formula	case	method	remark	result
α-cristobalite SiO2(101) with 4.9 single silanols per nm²	band of the bend of OH bonded to Si (the 3rd highest in wavenumber of 3 such; 3 modes per cell) at the reacting site after the step O-H* + Si(nPr)(OMe)3 → O-Si(nPr)(OMe)2* + MeOH, 1.6 nm² cell	r2SCAN+rVV10	not checked against measurements; the product may have lower forms	infrared intensity (per cell, field normal to the surface) 110 km/mol
β-Si3N4(0001) functionalized with NH2 at 6.0/nm² and NH at 6.0/nm²	band of the umbrella of CH3 bonded to Si (3 modes per cell) at the reacting site after the step N-H* + SiMe3Cl → N-SiMe3* + HCl, lateral cell size 1.5 nm²	GGA-PBEsol	not checked against measurements; the product may have lower forms; rough, from few k-points	infrared intensity (per cell, summed over both in-plane directions) 100 km/mol
clean Ru(0001) surface	band of the in-plane vibration of H bonded to three Ru (the lower in wavenumber of 2 such; one mode per cell) at the reacting site before the step OMe* + H* → MeOH (earlier: MeOH dissociates at a bond to H), lateral cell size 1.0 nm²	GGA-PBEsol	not checked against measurements	infrared intensity (per cell, field normal to the surface) 0.1 km/mol
2×1 Si(001) surface (clean except at the reaction site)	band of the Si-H stretch of SiH bonded to three Si (one mode per cell) at the reacting site before the step H* + Cl* → HCl(g) (at neighbouring atoms of two dimers in one row (Si-H and Ge-Cl)), lateral cell size 2.4 nm²	r2SCAN+rVV10	not checked against measurements; this method's intensities are noisy on Si and Ge, and weak ones by twofold or more	infrared intensity (per cell, field normal to the surface) 8.1 km/mol
hydroxylated monoclinic HfO2(001), with 7.6 bridging OH per nm²	band of the umbrella of CH3 bonded to Si (3 modes per cell) at the reacting site after the step O-H* + SiMe3(NMe2) → O-SiMe3* + HNMe2, 1.1 nm² cell	GGA-PBEsol	not checked against measurements; the product may have lower forms; rough, from few k-points	infrared intensity (per cell, summed over both in-plane directions) 98 km/mol
hydroxylated monoclinic ZrO2(-111), with 4.5 bridging OH per nm²	band of the antisymmetric Mo-O stretch of O bonded to Mo and Zr (2 modes per cell) at the reacting site after the step O-H* + MoO2Cl2 → O-MoO2Cl* + HCl, 1.3 nm² cell	GGA-PBEsol	not checked against measurements; the product may have lower forms; rough, from few k-points	infrared intensity (per cell, summed over both in-plane directions) 1100 km/mol
hydroxylated (10-10) surface of wurtzite ZnO (3.0 terminal OH/nm², 3.0 bridging OH/nm², 3.0 H2O/nm²)	band of the Zn-O stretch of OH2 bonded to Zn (mixed with the skeletal bend at Zn bonded to four O; 4 modes per cell), lateral cell size 1.3 nm²	GGA-PBEsol	not checked against measurements	infrared intensity (per cell, field normal to the surface) 19 km/mol
hydroxyl-covered (0001) face of alpha-Al2O3 with 15.3 bridged OH groups/nm²	band of the bend of OH bonded to two Al and Mo (mixed with the bend of OH bonded to two Al; the 4th highest in wavenumber of 4 such; one mode per cell) at the reacting site after the step O-H* + MoOCl4 → O-MoOCl3* + HCl, lateral cell size 1.4 nm²	rev-vdW-DF2	not checked against measurements; the product may have lower forms; less sure, as it couples to atoms that were held	infrared intensity (per cell, field normal to the surface) 25 km/mol
clean Si0.25Ge0.75(001)-2×1	band of the bend of SiH bonded to two Cl and Si (the lower in wavenumber of 2 such; one mode per cell) at the reacting site after the step SiH2Cl2(g) → SiHCl2* + H* (at the two atoms of one dimer (bare Si and bare Si)), lateral cell size 2.5 nm²	GGA-PBEsol	not checked against measurements; the product may have lower forms; rough, from few k-points	infrared intensity (per cell, summed over both in-plane directions) 73 km/mol
H-passivated Ge(100)-2×1 surface made up of H–Ge–Ge–H dimers	band of the Ge-H stretch of GeH bonded to three Ge (2 modes per cell) at the reacting site before the step Ge-H* + HfCl4 → Ge-HfCl3* + HCl, lateral cell size 1.3 nm²	GGA-PBEsol	not checked against measurements	infrared intensity (per cell, field normal to the surface) 44 km/mol
AlN(10-10), with one NH2 on each top Al and one H on each top N	band of the symmetric N-H stretch of weakly hydrogen-bonded NH2 bonded to Al (2 modes per cell) at the reacting site before the step N-H* + SiMe3(NMe2) → N-SiMe3* + HNMe2, 0.9 nm² cell	GGA-PBEsol	not checked against measurements	infrared intensity (per cell, field normal to the surface) 0.1 km/mol
clean Co(0001) surface	band of the antisymmetric deformation of CH3 bonded to C (2 modes per cell) at the reacting site after the step EtSH → SEt* + H* (EtSH dissociates at a bond to H), lateral cell size 0.8 nm²	rev-vdW-DF2	not checked against measurements; the product may have lower forms	infrared intensity (per cell, field normal to the surface) 2.4 km/mol
GaN(10-10), with one NH2 on each top Ga and one H on each top N	band of the Ga-N stretch of NH2 bonded to Ga (mixed with the antisymmetric Ga-N stretch of NH bonded to three Ga; skeletal bend at NH bonded to three Ga; 6 modes per cell), 1.0 nm² cell	r2SCAN+rVV10	not checked against measurements	infrared intensity (per cell, field normal to the surface) 110 km/mol
Si0.5Ge0.5(100)-(2×1), with one H on each dimer atom	band of the rock of CH3 bonded to Si (the highest in wavenumber of 3 such; 3 modes per cell) at the reacting site after the step Si-H* + SiMe3(NMe2) → Si-SiMe3* + HNMe2, 1.2 nm² cell	GGA-PBEsol	not checked against measurements; one random arrangement of the alloy; the product may have lower forms; rough, from few k-points	infrared intensity (per cell, summed over both in-plane directions) 240 km/mol